| Compound | System | Functional | Remark | M–O chain-axis lattice parameter [Å] | Repeat distance along the halogen-bridged axis [Å] | out-of-plane distance Δz between the two surface atomic planes [Å] | Dimerization amplitude Δd, long minus short M–M distance across the halogen bridges [Å] |
|---|---|---|---|---|---|---|---|
| NbOI₂-type TaOCl₂ monolayer | energy-minimized from a polar starting model | DFT-r2SCAN | not checked against measurements; it has no polar well | 3.838 | 6.653 | 3.92 | 0.854 |
| an NbOI2-type monolayer of HfOCl2 | relaxed from a polar start | DFT-PBEsol | not checked against measurements; it has no polar well | 3.935 | 7.368 | 3.47 | 0.000 |